Simulation summary

With r2SCAN+rVV10, we obtain for Mo2Pt2Se5Te3 (space group No. 6) a calculated band gap of 0.00 eV.
Calculations on RbMnSb (space group P4/nmm) with r2SCAN+rVV10 yield a calculated band gap of 1.16 eV.
With DFT-HSE06, we obtain for LaSn2TaO6 (space group No. 225) a calculated band gap of 2.28 eV.
With DFT-HSE06, we obtain for MnCoNiAu6 (space group No. 8) a calculated band gap of 0.00 eV.
Calculations on Cd3S2Te (space group No. 71) with TPSS yield a calculated band gap of 0.00 eV.
Calculations on CsB3S5 (space group P1) with BLYP+D3(BJ) yield a calculated band gap of 2.49 eV.
Calculations on Zn3InAlSe6 (space group No. 146) (biaxially strained by +1.5% in the (0001) plane) with DFT-HSE06 yield a calculated band gap of 2.24 eV.
With DFT-PBEsol, we obtain for Pt5NiPd4 (space group No. 123) (at the lattice parameters of Pt5NiCu4) a calculated band gap of 0.00 eV.